formula & case & method & remark & log10(reaction probability per collision from the gas) at 300 °C, site blocking by the layer ignored \\
\hline
the reaction HBr* → Br* + H* on Mo(110) precovered with 8.0 N per nm² & 1.12 nm² cell & harmonic transition-state theory on RPBE//rev-vdW-DF2 & the layer rearranges into a higher form than its reference, and a lower one may exist; the barrier may be far too high, as the top wasn't joined to the reactant; any barrier to entering the layer is left out; no saddle, as the path falls straight to the products & -8.2 \\
the reaction CO2* → CO* + O* on Ru(0001) precovered with 5.9 CO per nm² & 1.02 nm² cell & harmonic transition-state theory on rev-vdW-DF2 & this method missed its lab check on clean surfaces' barriers; any barrier to entering the layer is left out & -1.9 \\